Simulation summary

Compound, Symmetry, Case, Theory, Remark, Lattice heat conductivity for 1 × 10¹⁷ defects per cubic centimetre at 300 K [W/(m K)], κ_lat(300 K) at a defect concentration of 1×10¹⁸ cm⁻³ [W/(m K)], κ_lat(300 K) at a defect concentration of 1×10¹⁹ cm⁻³ [W/(m K)], Lattice thermal conductivity at 300 K for a defect concentration of 1 × 10²⁰ cm⁻³ [W/(m K)]
3C-silicon carbide, F-43m, "Asᵢ defect, net charge: +1, unpaired electrons: 2, free-carrier scattering omitted", r2SCAN + T-matrix and Boltzmann transport, this method missed its lab check on dopants that give free carriers; the defect's scattering is probably a little low; leaves out scattering by the defect's spin or reorientation; may not be converged in the phonon mesh, 500, 464, 336, 161